Simulation summary

Q: What does r2SCAN+rVV10 give for the etch step (*Si)2(*SiCl)SnCl + HCl(g) → (*Si)(*SiCl)SnCl2 + *SiH (HCl breaking the Sn-Si back bond; Sn in place of the reacting Si atom) on Si(100)-(2×1), with one Cl on each dimer atom (1.18 nm² cell)?
A: The change in the cell's outward dipole (at the transition state, from the surface before the step) is -0.07 e Å, the Hirshfeld charge of the reacting Si atom (at the transition state) is -0.04 e, the Hirshfeld charge of the reacting Sn atom (at the transition state) is 0.29 e, the Hirshfeld charge of the reacting Cl atom (at the transition state) is -0.07 e, the Hirshfeld charge of the reacting H atom (at the transition state) is -0.01 e and the change in the cell's outward dipole (with the products adsorbed, from the surface before the step) is -0.10 e Å.

Task: estimate the r2SCAN+rVV10 result for the etch step (*O)HfF3 + HCl(g) → *OH + HfClF3(g) (HCl breaking the last Hf-O back bond; once the site has reacted with 2 HF; Hf in place of the reacting Si atom; the site also has a dative bond to *OH) on α-cristobalite SiO2(101) surface with 4.9 single silanols/nm² (supercell cross-section 1.63 nm²) (remark: the reference surface relaxed to a lower form; the saddle covers only a later part of the step).
Answer: change in the cell's outward dipole (at the transition state, from the surface before the step) 0.12 e Å